Calculated properties

Task: estimate the DD-r2SCANH with spin-orbit coupling result for Cs2HgF4 (I4/mmm, no. 139).
Answer: excess of the least direct gap over the band gap by DD-r2SCANH 1.51 eV

Q: What does DD-r2SCANH give for Li2ClF3 (C2/m, no. 12)?
A: The excess of the least direct gap over the band gap by DD-r2SCANH is 0.01 eV.

Task: estimate the DD-r2SCANH with spin-orbit coupling result for La2O2Te (I4/mmm, no. 139).
Answer: excess of the least direct gap over the band gap by DD-r2SCANH 0.18 eV

Q: What does DD-r2SCANH with spin-orbit coupling give for K5Br7 (C2/m, no. 12)?
A: The excess of the least direct gap over the band gap by DD-r2SCANH is 0.07 eV.

Task: estimate the DD-r2SCANH with spin-orbit coupling result for BaAl2Te4 (P4/nbm, no. 125).
Answer: excess of the least direct gap over the band gap by DD-r2SCANH 0.00 eV

Task: estimate the DD-r2SCANH with spin-orbit coupling result for LiAgSn2Te3 (R3m, no. 160).
Answer: excess of the least direct gap over the band gap by DD-r2SCANH 0.00 eV

Q: What does DD-r2SCANH with spin-orbit coupling give for SnGeF4 (P2_1, no. 4)?
A: The excess of the least direct gap over the band gap by DD-r2SCANH is 0.52 eV.

Task: estimate the DD-r2SCANH with spin-orbit coupling result for SrCaTiO4 (I4mm).
Answer: excess of the least direct gap over the band gap by DD-r2SCANH 0.22 eV

Q: What does DD-r2SCANH with spin-orbit coupling give for 2H-PbI2 (P-3m1, no. 164)?
A: The excess of the least direct gap over the band gap by DD-r2SCANH is 0.00 eV.

Task: estimate the DD-r2SCANH with spin-orbit coupling result for BaCu2S2 (Pnma).
Answer: excess of the least direct gap over the band gap by DD-r2SCANH 0.00 eV

Q: What does DD-r2SCANH with spin-orbit coupling give for Sb2(AsO4)(PO4) (P-1, no. 2)?
A: The excess of the least direct gap over the band gap by DD-r2SCANH is 0.37 eV.

Task: estimate the DD-r2SCANH with spin-orbit coupling result for NaCu2NbS4 (P-42m).
Answer: excess of the least direct gap over the band gap by DD-r2SCANH 0.23 eV